Computed values

freestanding Hf$_{0.5}$Zr$_{0.5}$O$_{2}$ membrane with ($\bar{1}$01) faces and 8 cation layers, derived from the monoclinic P21/c polymorph, layered Hf/Zr ordering, 1 adsorbed H$_{2}$O per face, 35 Å² surface cell by r2SCAN+rVV10 (remark: not checked against measurements) => vertical distance from cation layer 1 to cation layer 2, counted from the surface and averaged over the upper and lower faces 1.863 Å, vertical distance from cation layer 2 to cation layer 3, counted from the surface and averaged over the upper and lower faces 2.044 Å, vertical distance from cation layer 3 to cation layer 4, counted from the surface and averaged over the upper and lower faces 1.986 Å, vertical distance from cation layer 4 to cation layer 5, counted from the surface and averaged over the upper and lower faces 1.971 Å
freestanding ZrO$_{2}$ membrane with ($\bar{1}$01) faces and 8 cation layers, derived from the monoclinic P21/c polymorph, NH-for-O exchange at a coverage of 1 per 35 Å² on each surface by r2SCAN+rVV10 (remark: not checked against measurements) => vertical distance from cation layer 1 to cation layer 2, counted from the surface and averaged over the upper and lower faces 1.804 Å, vertical distance from cation layer 2 to cation layer 3, counted from the surface and averaged over the upper and lower faces 1.974 Å, vertical distance from cation layer 3 to cation layer 4, counted from the surface and averaged over the upper and lower faces 1.994 Å, vertical distance from cation layer 4 to cation layer 5, counted from the surface and averaged over the upper and lower faces 1.960 Å
a free-standing (011) film of 8 cation layers cut from polar orthorhombic (Pca21) HfO2, polar axis c, 1×2 cell, with 1 × (OH⁻ added on the positive face and H⁺ added on the negative face) per 74 Å² cell by r2SCAN+rVV10 (remark: not checked against measurements) => interlayer separation Δz between cation planes 1 and 2 (plane 1 at the positive polar surface) 1.353 Å, interlayer separation Δz between cation planes 2 and 3 (plane 1 at the positive polar surface) 2.006 Å, interlayer separation Δz between cation planes 3 and 4 (plane 1 at the positive polar surface) 1.699 Å, interlayer separation Δz between cation planes 4 and 5 (plane 1 at the positive polar surface) 1.853 Å, interlayer separation Δz between cation planes 5 and 6 (plane 1 at the positive polar surface) 1.705 Å, interlayer separation Δz between cation planes 6 and 7 (plane 1 at the positive polar surface) 1.911 Å
freestanding anatase-phase (I41/amd) TiO$_{2}$ nanosheet with (100) faces and 8 cation layers, double-sided adsorption, 7 H$_{2}$O per side per (2×1) cell of 72 Å² by r2SCAN+rVV10 (remark: not checked against measurements) => vertical distance from cation layer 1 to cation layer 2, counted from the surface and averaged over the upper and lower faces 1.838 Å, vertical distance from cation layer 2 to cation layer 3, counted from the surface and averaged over the upper and lower faces 1.931 Å, vertical distance from cation layer 3 to cation layer 4, counted from the surface and averaged over the upper and lower faces 1.862 Å, vertical distance from cation layer 4 to cation layer 5, counted from the surface and averaged over the upper and lower faces 1.913 Å